According to r2SCAN+rVV10, initially bare Si0.5Ge0.5(100), with buckled dimers (p(2×2)), after adsorbing 1.6 F per nm² (1.23 nm² cell) (remark: from a provisional projection; one random arrangement of the alloy) has a bond-averaged F-Si ICOHP for added F atoms with Si coordination number 1 of -7.99 eV and a mean F-Si bond order (ICOBI) for added F bonded to 1 Si of 0.66.
According to ωB97M-V//ωB97X-D3(BJ), the gas-phase dissociative electron attachment e⁻ + Si2H5Cl → SiH2ClSiH2⁻ + H (parent molecule: chlorodisilane) (remark: not checked against measurements) has a thermochemical onset at 0 K of 1.53 eV.